Computed values

compound; symmetry; functional; result
HfNaSe4V; Cm, monoclinic; r2SCAN+rVV10 shifted to the HSE06 gap; "calculated absorption edge offset above Eg 0.00 eV; absorption threshold for vertical transitions at α = 10 μm⁻¹ 1.10 eV; coefficient of direct absorption for 589 nm light 4.7 per μm; ideal solar cell efficiency η (thickness L = 0.5 μm, direct absorption) 31.8 %"
CsCl-type IrTi; -; r2SCAN; "n(Ti 3d) per atom summed over filled states 2.8; barycentre of the filled part of the Ti 3d band referenced to the Fermi energy -3.23 eV; n(Ir 5d) per atom summed over filled states 8.0; barycentre of the filled part of the Ir 5d band referenced to the Fermi energy -4.04 eV"
Mg4Pd4Y3; Immm, orthorhombic; r2SCAN; "spectral width of the hyperbolic regime 0.00 eV; mean interband ε″ (800–2500 nm) 49"
AgF5Ge; C2/c, monoclinic; r2SCAN; volume per atom 14.2 Å3/atom